DFT results

According to r²SCAN on r²SCAN+rVV10 geometries, a surface W atom (bonded to 10 W, and to O of the adsorbate; 0.1 Å above the adsorbate-free surface's top heavy atom) beside intact adsorbed MeSO3H on clean W(110) surface (adsorption density 0.88 nm⁻²) (remark: at best metastable, as a reacted form is lower) has a ground-state q_Bader(W) of 0.28 e and a Bader charge of W with the core hole (hole charge included) of -0.28 e.